Relaxed structures from a DFT study of Y on La's site next to a vacancy of O in La2O3 (P-3m1); on the O site with 6 La at a mean 2.73 Å

They can include metastable forms, forms that only their symmetry keeps from distorting, and reference structures, such as a clean host or a free molecule. Many lattices were held, and may come from another functional. Learned potentials proposed many of the starting structures, and made any amorphous part.

A supercell with the defect (47 La, 71 O and 1 Y atoms, charge -1, net moment 1 μB), relaxed in HSE06:
119
Lattice="0 13.6321 0 11.8057 -6.816 0 0 -6.816 -12.254" pbc="T T T"
O 4.021 -6.869 -12.154
O 7.88 -6.822 -12.227
O 9.791 -3.431 -12.194
O 3.929 0.036 -12.211
O 7.805 -0.039 -12.207
O 5.908 3.395 -12.238
La 11.79 -4.502 -10.753
La 7.863 2.254 -10.756
La 2.002 5.728 -10.778
La 11.793 -11.389 -10.734
La 5.915 -7.963 -10.728
La 9.854 -7.961 -10.733
La 3.978 -4.593 -10.713
La 7.888 -4.569 -10.734
La 9.778 -1.171 -10.748
La 1.972 -1.058 -10.688
La 5.87 -1.132 -10.733
La 3.941 2.291 -10.734
O 7.899 -9.108 -10.082
O 9.854 -5.686 -10.072
O 0.033 -2.281 -10.084
O 3.896 -2.291 -10.076
O 7.837 -2.289 -10.08
O 11.802 -2.225 -10.128
O 5.895 1.136 -10.071
O 9.828 1.103 -10.123
O 1.956 1.199 -10.061
O 3.936 4.546 -10.064
O 1.979 -5.655 -10.044
O 5.938 -5.702 -10.049
O 11.785 -11.372 -8.298
O 5.918 -7.971 -8.28
O 9.856 -7.956 -8.3
O 3.964 -4.558 -8.268
O 7.878 -4.549 -8.293
O 11.791 -4.506 -8.299
O 1.965 -1.094 -8.262
O 5.879 -1.138 -8.297
O 9.812 -1.146 -8.322
O 3.944 2.28 -8.283
O 7.877 2.257 -8.316
O 1.968 5.69 -8.305
La 11.8 -2.242 -7.66
La 9.83 1.129 -7.653
La 5.926 -5.702 -7.626
La 9.841 -5.679 -7.635
La 0.005 -2.289 -7.641
La 3.918 -2.281 -7.633
La 7.854 -2.284 -7.64
La 5.906 1.134 -7.641
La 1.96 1.186 -7.631
La 7.898 4.528 -7.634
La 3.928 4.557 -7.646
La 1.969 7.962 -7.639
O 1.965 -3.43 -6.182
O 11.78 -0.011 -6.153
O 1.975 3.42 -6.151
O 9.839 3.387 -6.158
O 7.868 -6.81 -6.139
O 11.783 -6.782 -6.126
O 5.905 -3.392 -6.117
O 9.79 -3.38 -6.141
O 3.955 0.029 -6.108
O 7.86 -0.001 -6.128
O 5.96 3.393 -6.112
O 3.939 6.794 -6.124
La 9.899 -7.905 -4.553
La 11.8 -4.579 -4.6
La 3.929 -4.544 -4.609
La 7.846 -4.519 -4.601
La 1.93 -1.087 -4.59
La 5.883 -1.13 -4.603
La 9.816 -1.132 -4.625
La 3.947 2.259 -4.613
La 7.863 2.287 -4.598
La 11.796 2.251 -4.611
La 1.974 5.664 -4.617
La 5.929 5.678 -4.617
O 9.772 -5.62 -3.961
O 3.92 -2.277 -3.973
O 11.788 -2.252 -3.993
O 9.83 1.145 -3.956
O 2.008 1.18 -3.987
O 3.955 4.529 -3.974
O 7.893 4.555 -3.95
O 1.964 7.941 -3.969
O 5.895 7.949 -3.962
O 0.022 11.288 -3.98
O 7.856 -2.259 -3.943
O 5.896 1.141 -3.93
O 2.071 -1.078 -2.157
O 5.903 -1.138 -2.164
O 9.81 -1.103 -2.181
O 7.847 2.265 -2.156
O 0.078 2.355 -2.179
O 1.983 5.674 -2.187
O 5.896 5.68 -2.178
O 0.002 9.113 -2.155
O 3.937 9.076 -2.178
O 7.877 -4.547 -2.141
O 3.821 2.21 -2.14
O 9.786 5.652 -2.104
Y 1.841 1.091 -1.707
La 9.936 -5.68 -1.559
La 11.772 -2.226 -1.561
La 3.949 4.498 -1.56
La 0.05 11.459 -1.564
La 3.948 -2.279 -1.514
La 7.875 -2.272 -1.508
La 5.848 1.129 -1.505
La 9.833 1.165 -1.517
La 7.847 4.533 -1.506
La 5.913 7.946 -1.516
La 1.961 7.958 -1.522
O 0.136 0.09 -0.101
O 9.855 -3.387 -0.017
O 5.863 3.375 -0.02
O 0.007 6.862 -0.001
O 2.002 10.261 -0.021
